When N in place of one Ta atom 0.9 Å below the N-terminated ε-TaN(10-11) surface (N relaxes off the site) is calculated with rev-vdW-DF2 (remark: this method missed its lab check on pure metals; metastable, as a structure with a displaced host atom lies over 1 eV lower), the substitution energy (N taken from gaseous NH3 minus 3/2 H2, Ta returned to solid Ta) is 4.11 eV and the segregation energy (from the like site 3.3 Å deep, negative if this site is favored) is -1.81 eV.
When Cl substituting for one W atom at a depth of 4.4 Å in W(110) is calculated with RPBE on rescaled rev-vdW-DF2 geometries (remark: the same calculation in rev-vdW-DF2 missed its lab check on pure metals), the substitution energy (Cl taken from gaseous HCl minus ½ H2, W returned to solid W) is 5.49 eV.
We ran r2SCAN+rVV10 on rescaled rev-vdW-DF2 geometries on one sulfur atom incorporated in delta-phase Ni$_{2}$Si at the silicon lattice site 3.5 Å below the (100) surface terminated by nickel (lattice parameters b < a < c) (remark: the same calculation in rev-vdW-DF2 missed its lab check on pure metals; the clean slab may be magnetic) and found that its substitution energy (S taken from gaseous H2S minus H2, Si returned to solid Si) is 1.61 eV.
We ran BEEF-vdW on rescaled rev-vdW-DF2 geometries on N substituting for one Al atom at a depth of 4.7 Å in Al(111) (off-site relaxation of N) (remark: the same calculation in rev-vdW-DF2 missed its lab check on pure metals) and found that its substitution energy (N taken from gaseous NH3 minus 3/2 H2, Al returned to solid Al) is 1.21 eV.
When substitutional W at the Ti site 1.0 Å below the Si-terminated C54-TiSi$_{2}$(111) surface (lattice parameters a < b < c) is calculated with rev-vdW-DF2 (remark: this method missed its lab check on pure metals; the clean surface is partly reconstructed), the substitution energy (W taken from solid W, Ti returned to solid Ti) is 0.83 eV and the segregation energy (from the like site 4.7 Å deep, negative if this site is favored) is 0.01 eV.
We ran RPBE on rescaled rev-vdW-DF2 geometries on P substituting for one Ru atom at a depth of 4.6 Å in Ru(10$\bar{1}$0) (remark: the same calculation in rev-vdW-DF2 missed its lab check on pure metals) and found that its substitution energy (P taken from gaseous PH3 minus 3/2 H2, Ru returned to solid Ru) is 0.75 eV.
When Ge-doped stepped Mo(321) (one dopant atom on the Mo site 2.3 Å below the surface) is calculated with RPBE on rescaled rev-vdW-DF2 geometries (remark: the same calculation in rev-vdW-DF2 missed its lab check on pure metals), the substitution energy (Ge taken from solid Ge, Mo returned to solid Mo) is 0.29 eV and the segregation energy (from the like site 4.0 Å deep, negative if this site is favored) is 0.11 eV.
We ran rev-vdW-DF2 on Ti in place of one Al atom 4.4 Å below the Al/Ir-terminated IrAl(110) surface (remark: this method missed its lab check on pure metals) and found that its substitution energy (Ti taken from solid Ti, Al returned to solid Al) is -0.04 eV.
We ran RPBE on rescaled rev-vdW-DF2 geometries on the Si-terminated PtSi(011) slab with I substituted at one Si site 3.1 Å below the surface (lattice parameters b < a < c) (remark: the same calculation in rev-vdW-DF2 missed its lab check on pure metals) and found that its substitution energy (I taken from gaseous HI minus ½ H2, Si returned to solid Si) is 4.19 eV and its segregation energy (from the like site 5.1 Å deep, negative if this site is favored) is 0.13 eV.
We ran RPBE on rescaled rev-vdW-DF2 geometries on substitutional F at the Co site 1.9 Å below the Co/Si-terminated CoSi$_{2}$(110) surface (off-site relaxation of F) (remark: the same calculation in rev-vdW-DF2 missed its lab check on pure metals; metastable, as the impurity lies over 1 eV lower away from the site) and found that its substitution energy (F taken from gaseous HF minus ½ H2, Co returned to ferromagnetic solid Co) is 2.89 eV and its segregation energy (from the like site 3.8 Å deep, negative if this site is favored) is 0.12 eV.
When Pt in place of one Al atom 4.1 Å below the Al/Co-terminated CoAl(110) surface is calculated with BEEF-vdW on rescaled rev-vdW-DF2 geometries (remark: the same calculation in rev-vdW-DF2 missed its lab check on pure metals; run without spin, though it may be magnetic), the substitution energy (Pt taken from solid Pt, Al returned to solid Al) is 1.90 eV.
When substitutional As at the Al site 4.3 Å below the Al/Rh-terminated RhAl(110) surface is calculated with RPBE on rescaled rev-vdW-DF2 geometries (remark: the same calculation in rev-vdW-DF2 missed its lab check on pure metals), the substitution energy (As taken from gaseous AsH3 minus 3/2 H2, Al returned to solid Al) is 2.23 eV.
We ran rev-vdW-DF2 on B in place of one Al atom 4.7 Å below the Al-terminated θ-CuAl2(001) surface (B relaxes off the site) (remark: this method missed its lab check on pure metals; run without spin, though it may be magnetic) and found that its substitution energy (B taken from gaseous BH3 minus 3/2 H2, Al returned to solid Al) is 0.86 eV.
When the Si-terminated IrSi(011) slab with Sn substituted at one Si site 1.5 Å below the surface (lattice parameters b < a < c) is calculated with rev-vdW-DF2 (remark: this method missed its lab check on pure metals; metastable, as the impurity lies lower away from the site), the substitution energy (Sn taken from solid α-Sn, Si returned to solid Si) is 1.64 eV.
We ran RPBE on rescaled rev-vdW-DF2 geometries on Al substituting for one Ta atom at a depth of 4.6 Å in Ta(110) (remark: the same calculation in rev-vdW-DF2 missed its lab check on pure metals) and found that its substitution energy (Al taken from solid Al, Ta returned to solid Ta) is -0.34 eV.
When W_Mo substitutional defect in amorphous MoN (site average) is calculated with r2SCAN (remark: not checked against measurements; a learned potential made the glass), the substitution energy (against bulk W and bulk Mo) is 0.28 eV.
We ran BEEF-vdW on rescaled rev-vdW-DF2 geometries on Ti substituting for one Pd atom at a depth of 1.9 Å in Pd(100) (remark: the same calculation in rev-vdW-DF2 missed its lab check on pure metals) and found that its substitution energy (Ti taken from solid Ti, Pd returned to solid Pd) is -3.30 eV and its segregation energy (from the like site 3.9 Å deep, negative if this site is favored) is -0.14 eV.
We ran r2SCAN+rVV10 on rescaled rev-vdW-DF2 geometries on a single Ge-for-Ni substitution 4.2 Å under the mixed Al–Ni termination of NiAl(110) (remark: the same calculation in rev-vdW-DF2 missed its lab check on pure metals) and found that its substitution energy (Ge taken from solid Ge, Ni returned to ferromagnetic solid Ni) is 2.57 eV.
When substitutional O at the Co site 0.9 Å below the Co/Si-terminated CoSi(100) surface (off-site relaxation of O) is calculated with rev-vdW-DF2 (remark: this method missed its lab check on pure metals; the clean slab may be magnetic), the substitution energy (O taken from gaseous H2O minus H2, Co returned to ferromagnetic solid Co) is 0.50 eV.
We ran r2SCAN+rVV10 on rescaled rev-vdW-DF2 geometries on substitutional Cl at the Ni site 5.0 Å below the Ni/Si-terminated NiSi(010) surface (lattice parameters b < a < c) (remark: the same calculation in rev-vdW-DF2 missed its lab check on pure metals) and found that its substitution energy (Cl taken from gaseous HCl minus ½ H2, Ni returned to ferromagnetic solid Ni) is 5.60 eV.
When substitutional W at the Mo site 4.6 Å below the Si-terminated (10$\bar{1}$1) surface of hexagonal MoSi$_{2}$ is calculated with RPBE on rescaled rev-vdW-DF2 geometries (remark: the same calculation in rev-vdW-DF2 missed its lab check on pure metals), the substitution energy (W taken from solid W, Mo returned to solid Mo) is 0.50 eV.
We ran RPBE on rescaled rev-vdW-DF2 geometries on Hf-doped stepped Rh(211) (one dopant atom on the Rh site 4.5 Å below the surface) (remark: the same calculation in rev-vdW-DF2 missed its lab check on pure metals) and found that its substitution energy (Hf taken from solid Hf, Rh returned to solid Rh) is -2.20 eV.
We ran RPBE on rescaled rev-vdW-DF2 geometries on Ta-substituted tetragonal WSi$_{2}$(112) (Si-terminated, one Si → Ta, site depth 0.5 Å) (remark: the same calculation in rev-vdW-DF2 missed its lab check on pure metals) and found that its substitution energy (Ta taken from solid Ta, Si returned to solid Si) is 1.16 eV and its segregation energy (from the like site 4.4 Å deep, negative if this site is favored) is -0.36 eV.
When Sn in place of one Si atom in the top plane of the Ru/Si-terminated CsCl-type RuSi(110) surface is calculated with BEEF-vdW on rescaled rev-vdW-DF2 geometries (remark: the same calculation in rev-vdW-DF2 missed its lab check on pure metals), the substitution energy (Sn taken from solid α-Sn, Si returned to solid Si) is -0.28 eV and the segregation energy (from the like site 4.2 Å deep, negative if this site is favored) is -2.55 eV.